{"formula": "barium copper indium fluoride (BaCuInF₇)", "sg": "P2₁/c", "xc": "r2SCAN+U", "mean atomic volume [A^3/atom]": 14.2}
{"formula": "scandium indium sulfide (Sc₃InS₆)", "sg": "C2/c", "case": "temperature: 900, bands: hse06, carriers: holes, doping: 19", "xc": "AMSET without the carriers' screening of phonons (r2SCAN's bands fitted to HSE06's, with spin-orbit coupling)", "AMSET thermopower at 900 K for 10¹⁹ cm⁻³ hole doping [uV/K]": 523, "(S²σ)_max for hole doping (AMSET, T = 900 K) [μW/(cm K²)]": 7.4, "(S²σ)_max for hole doping along the highest-PF axis (AMSET, T = 900 K) [μW/(cm K²)]": 12.1, "AMSET p-type PF_best/PF_worst at 900 K and the optimal doping for the best axis": 4.0, "maximum p-type thermoelectric figure of merit at 900 K (assumed κL)": 0.51}